First-principles data

When a vanadium substitutional on Ti in anatase (titania) (charge -1, spin 1, about C2v symmetry, nucleus: O with 2 Ti at 1.88 to 1.95 Å and 1 V at 1.97 Å, 1.97 Å from the atom with the most spin, mean of 2 alike) is calculated with r2SCAN on HSE06 geometries (remark: the sign means little, as η is near 1), the quadrupole coupling eQVzz/h of ¹⁷O is -1.27 MHz.

When a H–O defect pair (H_{i}–O_{N}) in c-boron nitride (charge +1, spin 1/2, about C3v symmetry, nucleus: O with 1 H at 1.14 Å and 3 B at 1.58 Å, part of the defect, 1.14 Å from the atom with the most spin) is calculated with r2SCAN on HSE06 geometries (remark: this charge is never the stable one), the quadrupole coupling eQVzz/h of ¹⁷O is 2.21 MHz and the net spin on the atom (in its Voronoi cell) is 0.229 electrons.

We ran HSE06 on a W–Ba defect pair (WHf–BaHf) in monoclinic hafnia (charge -1, spin 1/2, about C1 symmetry, nucleus: O with 1 W at 2.11 Å and 3 Hf at 2.20 to 2.30 Å, 2.11 Å from the atom with the most spin) (remark: the sign means little, as η is near 1) and found that its quadrupole coupling eQVzz/h of ¹⁷O is -1.56 MHz and its field-gradient asymmetry η is 0.90.

When a Ti–Al defect pair (TiHf–AlSi) in hafnium orthosilicate (I4_1/amd, tetragonal) (charge +1, spin 1, about C1 symmetry, nucleus: O with 1 Si at 1.65 Å, 1 Hf at 2.18 Å and 1 Ti at 2.29 Å, 4.03 Å from the atom with the most spin) is calculated with HSE06 (remark: the sign means little, as η is near 1), the quadrupole coupling eQVzz/h of ¹⁷O is 4.02 MHz and the field-gradient asymmetry η is 0.98.

We ran r2SCAN on HSE06 geometries on a Be substitutional on In (BeIn) in c-indium(III) oxide (charge +1, spin 1, on the In site with 6 O at a mean 2.19 Å, about C1 symmetry, nucleus: O with 4 In at 2.16 to 2.29 Å, 2.62 Å from the atom with the most spin) (remark: a lower, rearranged state exists) and found that its quadrupole coupling eQVzz/h of ¹⁷O is -1.56 MHz and its net spin on the atom (in its Voronoi cell) is 0.137 electrons.

When an O–Ge defect pair (O_{i}–Ge_{La}) in A-lanthana (charge +2, spin 1/2, about C1 symmetry, nucleus: O with 1 Ge at 1.77 Å and 3 La at 2.64 to 2.65 Å, 2.71 Å from the atom with the most spin) is calculated with r2SCAN on HSE06 geometries, the quadrupole coupling eQVzz/h of ¹⁷O is -5.87 MHz and the net spin on the atom (in its Voronoi cell) is 0.026 electrons.

We ran r2SCAN on HSE06 geometries on a Zn–Mg defect pair (ZnGa–MgGa) in β-gallium(III) oxide (C2/m, monoclinic) (charge 0, spin 1, on the Ga site with 4 O at a mean 1.84 Å and the Ga site with 6 O at a mean 2.00 Å, about C1 symmetry, nucleus: O with 3 Ga at 1.86 to 2.00 Å, 2.49 Å from the atom with the most spin) (remark: the ground state is unsure) and found that its quadrupole coupling eQVzz/h of ¹⁷O is 2.75 MHz and its net spin on the atom (in its Voronoi cell) is 0.164 electrons.

When W on Hf's site next to interstitial O in HfZrO4 (Pc) (polar orthorhombic phase, Hf and Zr in alternate (001) planes, charge +1, spin 1/2, about C1 symmetry, nucleus: O with 1 W at 1.91 Å, 1 O at 1.97 Å, 1 Hf at 2.18 Å and 1 Zr at 2.46 Å, part of the defect, 1.97 Å from the atom with the most spin) is calculated with r2SCAN on HSE06 geometries (remark: this charge is never the stable one; the sign means little, as η is near 1), the quadrupole coupling eQVzz/h of ¹⁷O is 4.05 MHz.

When a Ti–B defect pair (TiMg–BMg) in magnesia (Fm-3m, cubic) (charge +1, spin 1, about C1 symmetry, nucleus: O with 5 Mg at 2.08 to 2.12 Å and 1 Ti at 2.18 Å, 2.18 Å from the atom with the most spin) is calculated with r2SCAN on HSE06 geometries, the quadrupole coupling eQVzz/h of ¹⁷O is 0.58 MHz and the net spin on the atom (in its Voronoi cell) is 0.042 electrons.

We ran r2SCAN on HSE06 geometries on a Ta–La defect pair (TaZr–LaZr) in baddeleyite (zirconium dioxide) (charge -1, spin 1/2, about C1 symmetry, nucleus: O with 3 Zr at 2.09 to 2.36 Å, 1 Ta at 2.23 Å and 1 O at 2.39 Å, 2.23 Å from the atom with the most spin) (remark: the sign means little, as η is near 1) and found that its quadrupole coupling eQVzz/h of ¹⁷O is 1.32 MHz.

We ran r2SCAN on HSE06 geometries on a Hg substitutional on Sn (HgSn) in tetragonal rutile stannic oxide (charge 0, spin 1, about D2h symmetry, nucleus: O with 2 Sn at 2.04 Å and 1 Hg at 2.13 Å, 2.13 Å from the atom with the most spin, mean of 2 alike) and found that its quadrupole coupling eQVzz/h of ¹⁷O is 8.19 MHz and its net spin on the atom (in its Voronoi cell) is 0.198 electrons.

We ran r2SCAN on HSE06 geometries on a Si–Ca defect pair (SiAl–CaAl) in α-aluminum oxide (charge -1, spin 1/2, about C1 symmetry, nucleus: O with 1 Si at 1.72 Å and 3 Al at 1.90 to 2.06 Å, 1.72 Å from the atom with the most spin) (remark: this charge is never the stable one) and found that its quadrupole coupling eQVzz/h of ¹⁷O is -2.75 MHz and its net spin on the atom (in its Voronoi cell) is 0.040 electrons.

When a vacancy–vacancy defect pair (VO–VO) in zirconium orthosilicate (I4_1/amd, tetragonal) (charge +1, spin 1/2, about C2v symmetry, nucleus: O with 1 Si at 1.65 Å and 2 Zr at 2.12 to 2.25 Å, 3.85 Å from the atom with the most spin, mean of 2 alike) is calculated with r2SCAN on HSE06 geometries (remark: the sign means little, as η is near 1), the quadrupole coupling eQVzz/h of ¹⁷O is 3.05 MHz.

We ran r2SCAN on HSE06 geometries on an Ir substitutional on Zn (IrZn) in zincite (zinc(II) oxide) (charge 0, spin 3/2, about C3v symmetry, nucleus: O with 3 Zn at 1.96 to 1.97 Å and 1 Ir at 2.15 Å, 2.15 Å from the atom with the most spin, mean of 3 alike) and found that its quadrupole coupling eQVzz/h of ¹⁷O is -1.43 MHz and its net spin on the atom (in its Voronoi cell) is 0.157 electrons.

When Ag on Si's site in α-quartz SiO2 (P3221) (charge +1, spin 1, about C1 symmetry, nucleus: O with 1 Si at 1.70 Å and 1 Ag at 2.23 Å, 2.94 Å from the atom with the most spin) is calculated with r2SCAN on HSE06 geometries (remark: a lower, rearranged state exists; may be spin-contaminated), the quadrupole coupling eQVzz/h of ¹⁷O is -12.6 MHz and the net spin on the atom (in its Voronoi cell) is 0.814 electrons.

When Al on Y's site in cubic Y2O3 (Ia-3) (charge -1, spin 1/2, on the Y site with 6 O at a mean 2.28 Å, about C1 symmetry, nucleus: O with 4 Y at 2.21 to 2.28 Å, 4.14 Å from the atom with the most spin) is calculated with HSE06 (remark: the sign means little, as η is near 1), the quadrupole coupling eQVzz/h of ¹⁷O is -0.84 MHz and the field-gradient asymmetry η is 0.95.

When a Tc substitutional on Ti (TcTi) in antiferrodistortive STO (charge +2, spin 1/2, about C1 symmetry, nucleus: O with 1 Tc at 1.87 Å, 1 Ti at 2.13 Å and 2 Sr at 2.73 to 2.75 Å, 1.87 Å from the atom with the most spin) is calculated with HSE06 (remark: some of the distortion may be the host's own; the sign means little, as η is near 1), the quadrupole coupling eQVzz/h of ¹⁷O is 2.95 MHz and the field-gradient asymmetry η is 0.93.

We ran r2SCAN on HSE06 geometries on a vacancy–Y defect pair (VO–YGe) in quartz-type germania (charge 0, spin 1/2, about C1 symmetry, nucleus: O with 2 Ge at 1.76 to 1.78 Å, 2.57 Å from the atom with the most spin) (remark: this charge is never the stable one) and found that its quadrupole coupling eQVzz/h of ¹⁷O is -6.60 MHz and its net spin on the atom (in its Voronoi cell) is 0.086 electrons.